Calculated properties

monolayer h-BN on NiSi2(110) / r2SCAN+rVV10 / unrelaxed W_sep: 0.311 J/m2 / vertical distance between the monolayer and the surface: 3.53 Å / contact work function: 4.885 eV / vacuum-level shift ΔE_vac upon sheet adsorption: -0.545 eV
amorphous Ho2O3 on GaN / r²SCAN (remark: a learned potential made the glass) / insulator density: 8.359 g cm⁻³ / electronic dielectric constant of the gate insulator: 3.783
rhombohedral Cs₂O(101̄4) with an α-B₆O(101̄1) overlayer / r2SCAN+rVV10 / ideal work of separation: 1.63 J/m2 / minimum interfacial distance: 1.35 Å / interfacial dipole: 3.84 eV
amorphous Y0.6Ge0.4O1.7 on GaN / r2SCAN with hybrid band edges (remark: a learned potential made the glass) / valence band offset (VBO, barrier for holes): 1.301 eV
R-3m Th3N4(0001) on Ibam SiSe2(100) / r2SCAN+rVV10 / ideal work of separation: 0.21 J/m2 / minimum interfacial distance: 3.30 Å / interfacial dipole: 0.26 eV
NiTe₂/1L SnS / r2SCAN+rVV10 / unrelaxed W_sep: 0.407 J/m2 / vertical distance between the monolayer and the surface: 3.165 Å / contact work function: 4.663 eV / vacuum-level shift ΔE_vac upon sheet adsorption: -0.344 eV
HfSi/Si(111), with Ga segregated at the interface / r2SCAN with HSE06 band edges (remark: this method failed its lab check) / electron injection barrier: 0.62 eV / hole injection barrier: 0.50 eV
Ta₃Co/HfO₂ interface / r²SCAN (remark: a learned potential made the glass; this method failed a lab check: effective work function on HfO₂) / effective work function of the metal on the dielectric: 3.773 eV